Relaxed structures from a DFT study of these cases:
- the Al-B pair (Al on Mo's site and interstitial B) in Mo (Im-3m); 108-site supercell
- Al on Mo's site in Mo (Im-3m); 108-site supercell
- interstitial B in Mo (Im-3m); 108-site supercell

They can include metastable forms, forms that only their symmetry keeps from distorting, and reference structures, such as a clean host or a free molecule. Many lattices were held, and may come from another functional. Learned potentials proposed many of the starting structures, and made any amorphous part.

A supercell with B in place of Mo (1 B and 107 Mo atoms), relaxed in r2SCAN:
108
Lattice="0 -9.4647 -9.4647 9.4647 -9.4647 0 -9.4647 -9.4647 0" pbc="T T T"
Mo -6.31 -18.929 -9.462
Mo 3.155 -18.929 -9.462
Mo -3.14 -25.224 -9.45
Mo -0.015 -25.224 -9.45
Mo -3.14 -22.099 -9.45
Mo -0.015 -22.099 -9.45
B -1.577 -23.662 -7.887
Mo 1.526 -23.662 -7.887
Mo -1.577 -20.558 -7.887
Mo -4.727 -20.512 -7.887
Mo 1.572 -20.512 -7.887
Mo 4.73 -20.505 -7.887
Mo -4.734 -17.354 -7.887
Mo -1.577 -17.37 -7.887
Mo 1.58 -17.354 -7.887
Mo -7.893 -17.346 -7.887
Mo 4.738 -17.346 -7.887
Mo 7.887 -17.301 -7.887
Mo -4.751 -14.197 -7.887
Mo -1.577 -14.197 -7.887
Mo 1.596 -14.197 -7.887
Mo 4.784 -14.197 -7.887
Mo -1.577 -11.024 -7.887
Mo 1.58 -11.04 -7.887
Mo -0.015 -25.224 -6.325
Mo -3.14 -22.099 -6.325
Mo -0.015 -22.099 -6.325
Mo 3.147 -22.085 -6.311
Mo -6.31 -18.929 -6.312
Mo -3.154 -18.937 -6.311
Mo -0.001 -18.937 -6.311
Mo 3.155 -18.929 -6.312
Mo 6.311 -18.922 -6.311
Mo -6.317 -15.774 -6.311
Mo -3.156 -15.776 -6.308
Mo 0.002 -15.776 -6.308
Mo 3.162 -15.774 -6.311
Mo 6.325 -15.759 -6.325
Mo -3.156 -12.618 -6.308
Mo 0.001 -12.618 -6.308
Mo 3.162 -12.62 -6.311
Mo -0.001 -9.457 -6.311
Mo 7.887 -14.197 -4.784
Mo -1.577 -20.512 -4.738
Mo 1.571 -20.514 -4.739
Mo -4.738 -17.358 -4.727
Mo -1.577 -17.354 -4.73
Mo 1.583 -17.358 -4.727
Mo 4.739 -17.345 -4.739
Mo -7.893 -14.197 -4.738
Mo -4.734 -14.197 -4.73
Mo -1.577 -14.197 -4.714
Mo 1.58 -14.197 -4.73
Mo 4.738 -14.197 -4.738
Mo -4.738 -11.037 -4.727
Mo -1.577 -11.04 -4.73
Mo 1.583 -11.037 -4.727
Mo 4.739 -11.049 -4.739
Mo -1.577 -7.882 -4.738
Mo 1.571 -7.881 -4.739
Mo -0.001 -22.085 -3.162
Mo -3.152 -18.929 -3.155
Mo -0.002 -18.929 -3.155
Mo -6.31 -15.772 -3.155
Mo 3.155 -15.772 -3.155
Mo 6.311 -15.774 -3.162
Mo -6.31 -12.622 -3.155
Mo 3.155 -12.622 -3.155
Mo 6.311 -12.62 -3.162
Mo -6.31 -9.465 -3.155
Mo -3.152 -9.465 -3.155
Mo -0.002 -9.465 -3.155
Mo 3.155 -9.465 -3.155
Mo -0.001 -6.309 -3.162
Mo -3.154 -15.774 -3.147
Mo -0.001 -15.774 -3.147
Mo -3.154 -12.62 -3.147
Mo -0.001 -12.62 -3.147
Mo -1.577 -17.346 -1.572
Mo 1.571 -17.345 -1.571
Mo -4.727 -14.197 -1.572
Mo 1.572 -14.197 -1.572
Mo 4.73 -14.197 -1.58
Mo -7.882 -11.037 -1.583
Mo -4.726 -11.049 -1.571
Mo -1.577 -11.048 -1.572
Mo 1.571 -11.049 -1.571
Mo 4.727 -11.037 -1.583
Mo 7.887 -11.04 -1.58
Mo -4.738 -7.893 -1.583
Mo -1.577 -7.889 -1.58
Mo 1.583 -7.893 -1.583
Mo 4.739 -7.881 -1.571
Mo -1.577 -4.732 -1.596
Mo 1.58 -4.732 -1.58
Mo -1.577 -14.197 -1.526
Mo -0.001 -18.922 0.001
Mo 3.147 -15.774 0.001
Mo -6.302 -12.62 0.001
Mo 3.147 -12.62 0.001
Mo 6.308 -12.618 -0.001
Mo -3.154 -9.472 0.001
Mo -0.001 -9.472 0.001
Mo 6.311 -9.457 0.001
Mo -3.156 -6.311 -0.001
Mo 0.002 -6.311 -0.001
Mo 3.162 -6.309 0.001
Mo 0.002 -3.153 -0.001

A supercell with B in place of Mo (1 B and 107 Mo atoms), relaxed in r2SCAN:
108
Lattice="0 -9.4647 -9.4647 9.4647 -9.4647 0 -9.4647 -9.4647 0" pbc="T T T"
Mo -3.147 -25.229 -9.455
Mo -3.147 -22.094 -9.455
Mo -6.307 -18.932 -9.462
Mo 3.158 -18.926 -9.462
Mo -0.007 -25.221 -9.446
Mo -0.007 -22.103 -9.446
B -1.009 -23.662 -7.887
Mo 1.555 -23.662 -7.887
Mo -1.59 -20.553 -7.887
Mo -4.732 -20.513 -7.887
Mo 1.575 -20.509 -7.887
Mo 4.729 -20.506 -7.887
Mo -4.736 -17.353 -7.887
Mo -1.58 -17.369 -7.887
Mo 1.575 -17.355 -7.887
Mo -7.89 -17.349 -7.887
Mo 4.732 -17.346 -7.887
Mo 7.875 -17.305 -7.887
Mo -4.743 -14.197 -7.887
Mo -1.578 -14.197 -7.887
Mo 1.586 -14.197 -7.887
Mo 4.762 -14.197 -7.887
Mo -1.58 -11.025 -7.887
Mo 1.575 -11.039 -7.887
Mo -0.007 -25.221 -6.328
Mo -3.147 -22.094 -6.32
Mo -0.007 -22.103 -6.328
Mo -6.307 -18.932 -6.312
Mo -3.151 -18.933 -6.31
Mo 0.003 -18.939 -6.31
Mo 3.158 -18.926 -6.312
Mo -6.312 -15.777 -6.307
Mo -3.154 -15.776 -6.308
Mo 0 -15.777 -6.307
Mo 3.156 -15.774 -6.31
Mo 6.318 -15.764 -6.32
Mo -6.312 -12.617 -6.307
Mo -3.154 -12.618 -6.308
Mo 0 -12.617 -6.307
Mo 3.156 -12.62 -6.31
Mo -3.151 -9.461 -6.31
Mo 0.003 -9.455 -6.31
Mo 7.875 -14.197 -4.779
Mo -1.58 -20.512 -4.737
Mo 1.574 -20.508 -4.734
Mo -4.736 -17.359 -4.726
Mo -1.577 -17.355 -4.73
Mo 1.582 -17.355 -4.729
Mo 4.74 -17.342 -4.743
Mo -7.89 -14.197 -4.735
Mo -4.736 -14.197 -4.731
Mo -1.58 -14.197 -4.715
Mo 1.575 -14.197 -4.729
Mo 4.732 -14.197 -4.738
Mo 4.74 -11.053 -4.743
Mo -4.736 -11.036 -4.726
Mo -1.577 -11.039 -4.73
Mo 1.582 -11.039 -4.729
Mo -1.58 -7.882 -4.737
Mo 1.574 -7.886 -4.734
Mo 0.003 -22.084 -3.165
Mo -3.153 -18.929 -3.155
Mo -0.003 -18.929 -3.155
Mo -6.307 -15.772 -3.152
Mo -3.151 -15.774 -3.151
Mo 3.158 -15.772 -3.158
Mo -6.307 -12.622 -3.152
Mo -3.151 -12.62 -3.151
Mo 3.158 -12.622 -3.158
Mo 6.314 -12.62 -3.159
Mo -6.311 -9.465 -3.155
Mo -3.153 -9.465 -3.155
Mo -0.003 -9.465 -3.155
Mo 3.153 -9.465 -3.155
Mo -3.151 -6.309 -3.159
Mo 0.003 -6.31 -3.165
Mo 0.003 -15.775 -3.145
Mo 0.003 -12.619 -3.145
Mo 1.574 -17.351 -1.576
Mo -1.58 -17.347 -1.572
Mo -4.732 -14.197 -1.572
Mo 1.575 -14.197 -1.575
Mo 4.729 -14.197 -1.578
Mo -4.724 -11.053 -1.567
Mo -7.883 -11.039 -1.581
Mo -1.58 -11.047 -1.572
Mo 1.574 -11.043 -1.576
Mo 4.728 -11.036 -1.584
Mo 7.888 -11.039 -1.58
Mo -4.736 -7.894 -1.584
Mo -1.577 -7.89 -1.58
Mo 1.582 -7.891 -1.581
Mo 4.74 -7.877 -1.567
Mo -1.58 -4.732 -1.595
Mo 1.575 -4.732 -1.581
Mo -1.59 -14.197 -1.531
Mo 0.003 -18.919 0
Mo 3.153 -12.617 -0.003
Mo 6.31 -12.618 -0.002
Mo -3.151 -9.469 0.001
Mo 0.003 -9.475 0
Mo 6.314 -9.461 0.001
Mo -6.312 -6.312 -0.003
Mo -3.154 -6.312 -0.002
Mo 0 -6.313 -0.003
Mo 3.156 -6.309 0.001
Mo 0 -3.152 -0.003
Mo 3.156 -3.155 0.001

A supercell with interstitial B (1 B and 108 Mo atoms), relaxed in r2SCAN:
109
Lattice="0 -9.4647 -9.4647 9.4647 -9.4647 0 -9.4647 -9.4647 0" pbc="T T T"
Mo -3.155 -18.923 -9.45
Mo 3.17 -18.926 -9.453
Mo -3.155 -15.781 -9.45
Mo 3.17 -15.778 -9.453
Mo 0.013 -18.928 -9.445
Mo 0.013 -15.776 -9.445
Mo 7.915 -17.352 -8.186
Mo 1.563 -23.673 -7.884
Mo -1.565 -23.624 -7.924
Mo 4.702 -20.559 -7.917
Mo -4.745 -20.488 -7.885
Mo -1.578 -20.493 -7.881
Mo 1.578 -20.51 -7.883
Mo -7.916 -17.352 -7.897
Mo -4.745 -17.352 -7.886
Mo -1.569 -17.352 -7.872
Mo 1.615 -17.352 -7.877
Mo 4.811 -17.352 -7.866
Mo -4.745 -14.216 -7.885
Mo -1.578 -14.211 -7.881
Mo 1.578 -14.194 -7.883
Mo 4.702 -14.145 -7.917
Mo -1.565 -11.079 -7.924
Mo 1.563 -11.031 -7.884
Mo 0 -22.084 -6.31
Mo -3.156 -22.015 -6.31
Mo -3.163 -18.914 -6.31
Mo 0.012 -18.929 -6.31
Mo 3.184 -18.94 -6.31
B 7.099 -17.352 -6.31
Mo -6.347 -15.785 -6.31
Mo -3.163 -15.79 -6.31
Mo 0.012 -15.775 -6.31
Mo 3.184 -15.764 -6.31
Mo 9.386 -15.796 -6.31
Mo 6.282 -15.475 -6.31
Mo -3.156 -12.689 -6.31
Mo -6.321 -12.639 -6.31
Mo 0 -12.62 -6.31
Mo 3.144 -12.6 -6.31
Mo -3.183 -9.764 -6.31
Mo 3.118 -9.454 -6.31
Mo -0.079 -9.443 -6.31
Mo 4.811 -17.352 -4.754
Mo -1.578 -20.493 -4.738
Mo 1.578 -20.51 -4.737
Mo -4.745 -17.352 -4.733
Mo -1.569 -17.352 -4.748
Mo 1.615 -17.352 -4.743
Mo -7.902 -14.208 -4.736
Mo -4.745 -14.216 -4.734
Mo -1.578 -14.211 -4.738
Mo 1.578 -14.194 -4.737
Mo 7.899 -14.16 -4.696
Mo 4.702 -14.145 -4.703
Mo -4.762 -11.094 -4.703
Mo -1.565 -11.079 -4.696
Mo 1.563 -11.031 -4.736
Mo 4.719 -11.023 -4.734
Mo 1.549 -7.887 -4.722
Mo -1.55 -7.887 -4.433
Mo 0.006 -22.073 -3.153
Mo -3.155 -18.923 -3.169
Mo 0.013 -18.928 -3.174
Mo -3.155 -15.781 -3.169
Mo 0.013 -15.776 -3.174
Mo 3.17 -15.778 -3.166
Mo -6.316 -12.628 -3.151
Mo -3.156 -12.639 -3.151
Mo 0.006 -12.631 -3.153
Mo 3.149 -12.611 -3.151
Mo 6.309 -12.6 -3.151
Mo -6.295 -9.461 -3.166
Mo 3.154 -9.46 -3.151
Mo 3.154 -6.314 -3.151
Mo 6.298 -15.738 -3.118
Mo -3.167 -9.501 -3.118
Mo 0.03 -9.494 -3.103
Mo 0.03 -6.28 -3.103
Mo -1.577 -17.352 -1.647
Mo 1.588 -17.352 -1.597
Mo -4.739 -14.195 -1.589
Mo -1.577 -14.193 -1.597
Mo 1.583 -14.193 -1.586
Mo 4.726 -14.195 -1.566
Mo -7.881 -11.046 -1.586
Mo -4.739 -11.045 -1.566
Mo -1.577 -11.047 -1.558
Mo 1.583 -11.046 -1.569
Mo 4.726 -11.045 -1.589
Mo 7.888 -11.047 -1.597
Mo -4.733 -7.887 -1.577
Mo 1.588 -7.887 -1.558
Mo 4.732 -7.887 -1.578
Mo -1.577 -4.728 -1.558
Mo 1.583 -4.729 -1.569
Mo -1.577 -7.887 -1.508
Mo 0.03 -15.745 -0.052
Mo -9.435 -9.494 -0.052
Mo -3.167 -15.738 -0.037
Mo -6.316 -12.611 -0.004
Mo -3.156 -12.6 -0.004
Mo 0.006 -12.608 -0.002
Mo 3.149 -12.628 -0.004
Mo -6.31 -9.46 -0.004
Mo 6.298 -9.501 -0.037
Mo -6.31 -6.314 -0.004
Mo -3.156 -3.174 -0.004
Mo 0.006 -3.166 -0.002

A supercell with Al in place of Mo and interstitial B (1 Al, 1 B and 107 Mo atoms), relaxed in r2SCAN:
109
Lattice="0 -9.4647 -9.4647 9.4647 -9.4647 0 -9.4647 -9.4647 0" pbc="T T T"
Mo -3.126 -25.216 -9.436
Mo -0.029 -25.216 -9.436
B -1.577 -25.215 -7.887
Mo 1.557 -23.633 -7.887
Al -1.577 -23.258 -7.887
Mo -4.744 -20.482 -7.887
Mo -1.577 -20.483 -7.887
Mo 1.589 -20.482 -7.887
Mo 4.727 -20.528 -7.887
Mo 7.887 -17.749 -7.887
Mo -7.897 -17.368 -7.887
Mo -1.577 -17.352 -7.887
Mo 4.742 -17.368 -7.887
Mo -4.74 -17.344 -7.887
Mo 1.585 -17.344 -7.887
Mo -4.747 -14.206 -7.887
Mo -1.577 -14.225 -7.887
Mo 1.592 -14.206 -7.887
Mo 4.753 -14.169 -7.887
Mo -1.577 -11.137 -7.887
Mo 1.583 -11.063 -7.887
Mo -0.029 -25.216 -6.339
Mo 0.044 -22.016 -6.266
Mo -6.307 -18.922 -6.311
Mo -3.156 -18.903 -6.308
Mo 0.001 -18.903 -6.308
Mo 3.152 -18.922 -6.311
Mo -6.327 -15.77 -6.311
Mo -3.161 -15.772 -6.304
Mo 0.006 -15.772 -6.304
Mo 3.172 -15.77 -6.311
Mo 6.339 -15.751 -6.339
Mo -6.305 -12.618 -6.308
Mo -3.157 -12.642 -6.308
Mo 0.002 -12.642 -6.308
Mo 3.15 -12.618 -6.308
Mo 6.266 -12.551 -6.266
Mo -3.191 -9.516 -6.274
Mo 0.036 -9.516 -6.274
Mo 7.887 -14.169 -4.753
Mo -1.577 -20.482 -4.721
Mo 1.58 -20.494 -4.73
Mo -4.737 -17.349 -4.727
Mo -1.577 -17.344 -4.725
Mo 1.583 -17.349 -4.727
Mo 4.734 -17.345 -4.734
Mo -7.881 -14.186 -4.726
Mo -4.735 -14.202 -4.73
Mo -1.577 -14.206 -4.718
Mo 1.58 -14.202 -4.73
Mo 4.726 -14.186 -4.726
Mo -1.577 -11.063 -4.727
Mo -4.744 -11.046 -4.721
Mo 1.589 -11.046 -4.721
Mo 4.73 -11.029 -4.73
Mo -1.577 -7.903 -4.742
Mo 1.576 -7.88 -4.734
Mo -3.154 -18.922 -3.158
Mo -0.001 -18.922 -3.158
Mo 3.155 -18.917 -3.155
Mo -6.31 -15.764 -3.155
Mo 3.155 -15.764 -3.155
Mo 6.311 -15.77 -3.172
Mo -6.31 -12.616 -3.155
Mo -3.157 -12.618 -3.159
Mo 0.002 -12.618 -3.159
Mo 3.155 -12.616 -3.155
Mo 6.308 -12.618 -3.15
Mo -3.154 -9.458 -3.152
Mo -0.001 -9.458 -3.152
Mo 3.155 -9.452 -3.155
Mo -0.001 -6.306 -3.172
Mo 0.002 -3.153 -3.15
Mo -3.154 -15.77 -3.138
Mo -0.001 -15.77 -3.138
Mo -1.577 -17.368 -1.568
Mo 1.576 -17.345 -1.576
Mo -4.738 -14.186 -1.584
Mo -1.577 -14.169 -1.557
Mo 1.584 -14.186 -1.584
Mo 4.73 -14.202 -1.58
Mo 7.887 -11.063 -1.583
Mo -7.876 -11.046 -1.589
Mo -4.735 -11.029 -1.58
Mo -1.577 -11.017 -1.589
Mo 1.58 -11.029 -1.58
Mo 4.721 -11.046 -1.589
Mo -4.737 -7.884 -1.583
Mo -1.577 -7.88 -1.585
Mo 1.583 -7.884 -1.583
Mo 4.734 -7.88 -1.576
Mo -1.577 -4.741 -1.592
Mo 1.58 -4.738 -1.58
Mo 3.138 -15.77 0.001
Mo -3.199 -12.551 -0.044
Mo 0.044 -12.551 -0.044
Mo 3.159 -12.618 -0.002
Mo -9.429 -9.516 -0.036
Mo -6.307 -9.458 0.001
Mo 3.152 -9.458 0.001
Mo 6.274 -9.516 -0.036
Mo -3.156 -9.439 -0.001
Mo 0.001 -9.439 -0.001
Mo -3.161 -6.307 -0.006
Mo 0.006 -6.307 -0.006
Mo 3.172 -6.306 0.001
Mo -3.157 -3.177 -0.002
Mo 0.002 -3.177 -0.002
Mo 3.15 -3.153 -0.002

A supercell with Al in place of Mo and interstitial B (1 Al, 1 B and 107 Mo atoms), relaxed in r2SCAN:
109
Lattice="0 -9.4647 -9.4647 9.4647 -9.4647 0 -9.4647 -9.4647 0" pbc="T T T"
Mo 3.151 -22.082 -9.457
Mo -6.312 -18.931 -9.456
Mo -3.154 -18.935 -9.455
Mo 0.002 -18.933 -9.457
Mo -6.315 -15.774 -9.455
Mo 0.011 -15.775 -9.454
Mo -3.155 -12.609 -9.454
Mo 0.002 -12.618 -9.458
Mo -3.154 -15.773 -9.438
Al -1.582 -23.666 -7.887
Mo 1.527 -23.667 -7.887
Mo -1.582 -20.557 -7.887
Mo -4.732 -20.521 -7.887
Mo 1.579 -20.506 -7.887
Mo 4.735 -20.488 -7.887
Mo -7.901 -17.352 -7.887
Mo -4.739 -17.359 -7.887
Mo -1.57 -17.369 -7.887
Mo 1.596 -17.35 -7.887
Mo 4.743 -17.341 -7.887
Mo 7.879 -17.304 -7.887
B 6.322 -15.763 -7.887
Mo -4.749 -14.19 -7.887
Mo -1.572 -14.192 -7.887
Mo 1.604 -14.196 -7.887
Mo 4.78 -14.205 -7.887
Mo -1.577 -11.016 -7.887
Mo 1.578 -11.041 -7.887
Mo 0.01 -22.075 -6.292
Mo 3.151 -22.082 -6.317
Mo -6.312 -18.931 -6.318
Mo -3.154 -18.935 -6.32
Mo 0.002 -18.933 -6.317
Mo 3.151 -18.933 -6.308
Mo -6.315 -15.774 -6.32
Mo -3.154 -15.773 -6.337
Mo 0.011 -15.775 -6.321
Mo 3.164 -15.773 -6.287
Mo -3.155 -12.609 -6.321
Mo 0.002 -12.618 -6.316
Mo 3.146 -12.615 -6.305
Mo 6.29 -12.609 -6.267
Mo -3.154 -9.455 -6.287
Mo 0.005 -9.473 -6.305
Mo 0.01 -6.329 -6.267
Mo 6.298 -15.786 -5.911
Mo -4.74 -17.359 -4.758
Mo -1.573 -17.356 -4.761
Mo -4.737 -14.193 -4.761
Mo -1.574 -14.194 -4.755
Mo -1.575 -20.501 -4.73
Mo 1.572 -20.512 -4.738
Mo 1.576 -17.359 -4.733
Mo 4.698 -17.386 -4.673
Mo -7.882 -14.195 -4.73
Mo 1.576 -14.195 -4.737
Mo 4.697 -14.16 -4.668
Mo 7.919 -14.165 -4.69
Mo -4.739 -11.043 -4.733
Mo -1.575 -11.043 -4.737
Mo 1.582 -11.037 -4.732
Mo 4.737 -11.041 -4.738
Mo -1.541 -7.922 -4.668
Mo 1.579 -7.883 -4.738
Mo -3.158 -15.777 -3.262
Mo -3.151 -18.937 -3.179
Mo 0.005 -18.939 -3.168
Mo -6.318 -15.77 -3.179
Mo 0.006 -15.775 -3.184
Mo -6.319 -12.614 -3.168
Mo -3.156 -12.613 -3.184
Mo 0.003 -12.617 -3.171
Mo 3.149 -9.471 -3.164
Mo 3.147 -15.77 -3.131
Mo 3.145 -12.614 -3.142
Mo 6.309 -12.613 -3.126
Mo -6.316 -9.471 -3.145
Mo -3.151 -9.473 -3.131
Mo 0.005 -9.474 -3.142
Mo 0.006 -6.311 -3.126
Mo 0.003 -3.152 -3.139
Mo -3.158 -6.313 -3.048
Mo -1.541 -17.387 -1.642
Mo 1.579 -17.348 -1.571
Mo -4.767 -14.16 -1.642
Mo -1.545 -14.165 -1.619
Mo 1.583 -14.195 -1.58
Mo -7.882 -11.037 -1.578
Mo -4.728 -11.041 -1.571
Mo -1.575 -11.037 -1.58
Mo 1.572 -11.047 -1.572
Mo 4.725 -11.043 -1.577
Mo 7.889 -11.043 -1.573
Mo -4.74 -7.895 -1.551
Mo 1.576 -7.894 -1.577
Mo 4.698 -7.922 -1.637
Mo -1.574 -4.729 -1.555
Mo 1.576 -4.73 -1.573
Mo 4.728 -14.193 -1.549
Mo -1.573 -7.892 -1.549
Mo -3.166 -15.786 -0.398
Mo 0.01 -15.794 -0.043
Mo -3.174 -12.609 -0.043
Mo 0.01 -12.61 -0.017
Mo 3.151 -9.469 -0.002
Mo 6.311 -9.455 -0.022
Mo 3.164 -6.309 -0.022
Mo 3.146 -3.15 -0.005
Mo 0.005 -0.009 -0.005

A supercell with Al in place of Mo and interstitial B (1 Al, 1 B and 107 Mo atoms), relaxed in r2SCAN:
109
Lattice="0 -9.4647 -9.4647 9.4647 -9.4647 0 -9.4647 -9.4647 0" pbc="T T T"
Mo 3.157 -22.085 -9.461
Mo -6.306 -18.931 -9.459
Mo 3.152 -18.931 -9.459
Mo -6.308 -15.773 -9.46
Mo 3.153 -15.773 -9.46
Mo -3.156 -12.624 -9.46
Mo 0.001 -12.624 -9.46
Mo 3.153 -12.621 -9.461
Mo -3.157 -18.933 -9.436
Mo 0.003 -18.933 -9.436
Mo -3.159 -15.771 -9.437
Mo 0.004 -15.771 -9.437
Mo 7.887 -17.32 -8.308
Al -1.577 -23.668 -7.897
Mo 1.539 -23.657 -7.889
Mo -1.577 -20.556 -7.878
Mo -4.739 -20.507 -7.883
Mo 1.584 -20.507 -7.883
Mo 4.731 -20.51 -7.892
Mo -7.892 -17.354 -7.912
Mo -4.742 -17.353 -7.879
Mo -1.577 -17.362 -7.861
Mo 1.587 -17.353 -7.879
Mo 4.737 -17.354 -7.912
Mo -4.748 -14.194 -7.88
Mo -1.577 -14.188 -7.878
Mo 1.593 -14.194 -7.88
Mo 4.771 -14.192 -7.889
Mo -1.577 -11.033 -7.911
Mo 1.579 -11.045 -7.892
Mo 0.015 -22.083 -6.289
Mo -3.161 -18.934 -6.311
Mo 0.006 -18.934 -6.311
Mo 3.171 -18.926 -6.313
B 7.887 -17.347 -6.325
Mo -6.327 -15.776 -6.31
Mo -3.162 -15.768 -6.311
Mo 0.007 -15.768 -6.311
Mo 3.172 -15.776 -6.31
Mo 6.307 -15.813 -6.285
Mo -6.308 -12.62 -6.31
Mo -3.152 -12.604 -6.31
Mo -0.003 -12.604 -6.31
Mo 3.153 -12.62 -6.31
Mo 6.294 -12.618 -6.289
Mo 3.139 -9.461 -6.313
Mo -3.137 -9.448 -6.309
Mo -0.018 -9.448 -6.309
Mo 0.002 -6.349 -6.285
Mo -1.577 -17.351 -4.761
Mo -1.577 -20.511 -4.738
Mo 1.577 -20.512 -4.743
Mo -4.745 -17.355 -4.74
Mo 1.59 -17.355 -4.74
Mo 4.742 -17.346 -4.714
Mo -7.884 -14.193 -4.724
Mo -4.738 -14.193 -4.74
Mo -1.577 -14.188 -4.732
Mo 1.583 -14.193 -4.74
Mo 4.729 -14.193 -4.724
Mo 7.887 -14.197 -4.74
Mo -4.739 -11.041 -4.726
Mo -1.577 -11.036 -4.71
Mo 1.584 -11.041 -4.726
Mo 4.732 -11.047 -4.743
Mo 1.568 -7.881 -4.714
Mo -1.577 -7.884 -4.336
Mo -3.156 -18.935 -3.183
Mo 0.001 -18.935 -3.183
Mo 3.152 -18.931 -3.157
Mo -6.307 -15.769 -3.158
Mo -3.158 -15.77 -3.185
Mo 0.003 -15.77 -3.185
Mo 3.152 -15.769 -3.158
Mo -6.309 -12.621 -3.156
Mo -3.157 -12.624 -3.161
Mo 0.002 -12.624 -3.161
Mo 3.155 -12.621 -3.156
Mo 6.308 -12.618 -3.153
Mo 3.158 -9.467 -3.157
Mo 0.002 -3.153 -3.153
Mo 6.277 -15.74 -3.091
Mo -3.186 -9.501 -3.092
Mo 0.031 -9.501 -3.092
Mo 0.033 -6.276 -3.091
Mo -1.577 -17.355 -1.694
Mo 1.583 -17.35 -1.601
Mo -4.743 -14.19 -1.593
Mo -1.577 -14.188 -1.563
Mo 1.588 -14.19 -1.593
Mo 4.724 -14.19 -1.565
Mo -4.736 -11.052 -1.564
Mo 1.581 -11.052 -1.564
Mo 7.887 -11.051 -1.6
Mo -7.876 -11.046 -1.593
Mo -1.577 -11.048 -1.558
Mo 4.721 -11.046 -1.593
Mo -4.742 -7.892 -1.558
Mo 1.587 -7.892 -1.558
Mo 4.727 -7.885 -1.601
Mo -1.577 -4.725 -1.562
Mo 1.586 -4.725 -1.565
Mo -1.577 -7.888 -1.47
Mo -3.204 -15.751 -0.08
Mo 0.049 -15.751 -0.08
Mo -9.432 -9.502 -0.059
Mo 6.278 -9.502 -0.059
Mo -3.174 -12.605 -0.015
Mo 0.019 -12.605 -0.015

A supercell with Al in place of Mo and interstitial B (1 Al, 1 B and 107 Mo atoms), relaxed in r2SCAN:
109
Lattice="0 -9.4647 -9.4647 9.4647 -9.4647 0 -9.4647 -9.4647 0" pbc="T T T"
Mo 6.279 -22.054 -9.408
Mo -3.185 -15.805 -9.408
Mo 0.031 -15.805 -9.408
Mo 0.031 -12.589 -9.408
Al -1.577 -23.662 -7.976
Mo 1.562 -23.662 -7.916
Mo -4.746 -20.494 -7.898
Mo -1.577 -20.523 -7.916
Mo 1.591 -20.494 -7.898
Mo 4.726 -20.5 -7.877
Mo -7.874 -17.365 -7.898
Mo -4.739 -17.359 -7.877
Mo -1.577 -17.364 -7.863
Mo 1.584 -17.359 -7.877
Mo 4.719 -17.365 -7.898
Mo 7.887 -17.336 -7.916
Mo -4.745 -14.197 -7.863
Mo 1.59 -14.197 -7.863
Mo 4.748 -14.197 -7.916
Mo -1.577 -11.03 -7.863
Mo 1.584 -11.035 -7.877
Mo -1.577 -14.197 -7.779
Mo -3.2 -22.039 -6.37
Mo 0.045 -22.039 -6.37
Mo -9.42 -15.82 -6.37
Mo 6.265 -15.82 -6.37
Mo -3.156 -18.924 -6.307
Mo 0.002 -18.924 -6.307
Mo 3.155 -18.929 -6.311
Mo -6.304 -15.776 -6.307
Mo -3.157 -15.777 -6.285
Mo 0.002 -15.777 -6.285
Mo 3.149 -15.776 -6.307
Mo -6.304 -12.618 -6.307
Mo -3.157 -12.617 -6.285
Mo 0.002 -12.617 -6.285
Mo 3.149 -12.618 -6.307
Mo -3.156 -9.47 -6.307
Mo 0.002 -9.47 -6.307
Mo 3.155 -9.465 -6.311
Mo 7.887 -14.197 -5.198
Mo -1.577 -20.506 -4.754
Mo -7.887 -14.197 -4.754
Mo 4.732 -14.197 -4.754
Mo -1.577 -7.888 -4.754
Mo 1.577 -20.507 -4.742
Mo -4.739 -17.358 -4.721
Mo -1.577 -17.359 -4.721
Mo 1.584 -17.358 -4.721
Mo 4.732 -17.352 -4.742
Mo -4.739 -14.197 -4.721
Mo -1.577 -14.197 -4.687
Mo 1.584 -14.197 -4.721
Mo -4.739 -11.036 -4.721
Mo -1.577 -11.035 -4.721
Mo 1.584 -11.036 -4.721
Mo 4.732 -11.042 -4.742
Mo 1.577 -7.887 -4.742
Mo -0.005 -18.944 -3.155
Mo -3.16 -15.779 -3.153
Mo 0.005 -15.779 -3.153
Mo 3.17 -15.769 -3.155
Mo 6.328 -15.757 -3.157
B 7.887 -14.197 -3.205
Mo -6.324 -12.625 -3.155
Mo -3.16 -12.615 -3.153
Mo 0.005 -12.615 -3.153
Mo 3.17 -12.625 -3.155
Mo 6.328 -12.637 -3.157
Mo 9.447 -12.637 -3.157
Mo -6.31 -9.465 -3.156
Mo -3.15 -9.45 -3.155
Mo -0.005 -9.45 -3.155
Mo 3.155 -9.465 -3.156
Mo 6.315 -9.479 -3.155
Mo -0.018 -6.292 -3.157
Mo 3.14 -6.305 -3.155
Mo -1.577 -17.365 -1.588
Mo 1.578 -17.352 -1.579
Mo -4.745 -14.197 -1.588
Mo 1.59 -14.197 -1.588
Mo 4.738 -14.197 -1.556
Mo -7.882 -11.037 -1.58
Mo -4.733 -11.042 -1.579
Mo -1.577 -11.029 -1.588
Mo 1.578 -11.042 -1.579
Mo 4.727 -11.037 -1.58
Mo 7.887 -11.047 -1.556
Mo -4.738 -7.893 -1.58
Mo -1.577 -7.882 -1.556
Mo 1.583 -7.893 -1.58
Mo 4.732 -7.887 -1.579
Mo 1.572 -4.732 -1.556
Mo -1.577 -14.197 -1.538
Mo -1.577 -4.732 -1.202
Mo 0.024 -15.798 -0.039
Mo -6.31 -12.618 -0.002
Mo -3.179 -12.596 -0.039
Mo 0.024 -12.596 -0.039
Mo 3.155 -12.618 -0.002
Mo -9.463 -9.465 -0.002
Mo -6.31 -9.465 0.001
Mo -3.157 -9.464 -0.002
Mo 0.002 -9.464 -0.002
Mo 3.155 -9.465 0.001
Mo 6.308 -9.465 -0.002
Mo -6.309 -6.312 -0.002
Mo 3.154 -6.312 -0.002
Mo 6.286 -6.334 -0.039
